Calculated properties

DFT (PBEsol) predicts that Sr2Mg2SiGe (Pmc21) has a ΔHf of -0.49 eV per atom.
HSE06 hybrid DFT gives BaFeSeO6 (P312) (on the lattice of BaFeTeO6) a largest atomic spin magnetic moment of 2.107 Bohr magnetons.
DFT-LDA gives C20H10Br8O4 (P-1) (remark: doubtful) an effective mass of electrons of 1.92 mₑ.
r2SCAN meta-GGA predicts that tetragonal AgK₅O₂Se (#123) (ε = +2% along [001], all other strain components zero) has a calculated lowest direct bandgap of 1.903 eV.
rVV10 predicts that triclinic C₃₂H₂₆N₂O₄ (#2) has an isotropic shear modulus μ (Hill approximation) of 5.02 GPa, a modulus of elasticity (Hill average) of 13.65 GPa and an isotropic Poisson ratio (VRH) of 0.360.
r2SCAN+D3(BJ) predicts that W4S4Te3Se (Cm) (-1.6% uniaxial strain along [010]) has a strain-induced change in total energy of 3.503 meV/atom and an axial stress under uniaxial loading (tensile positive) of -3.364 GPa.
r2SCAN meta-GGA predicts that Sc4AgZn2Al (C2/m) (R-3m order) has a calculated band-gap energy of 0.00 eV.
HSE06+D3 predicts that trigonal ZrP₂O₆H₂ (#164) (under biaxial strain of -0.8% in the (0001) plane) (remark: doubtful) has a directionally averaged hole effective mass (harmonic mean) of 1.826 mₑ.